Simulation summary

Zr₂KO₂N (#187) / DFT (r2SCAN) / formation energy from the elements: -2.47 eV per atom
V₂ThLa₂N₆ (#139) / DFT (r2SCAN) / formation energy from the elements: -1.61 eV per atom
ThSrSbS (#129) / r²SCAN+rVV10 / formation energy from the elements: -1.72 eV per atom
In₂Mg₃Cl₈ (#186) / r²SCAN+rVV10 / formation energy from the elements: -1.81 eV per atom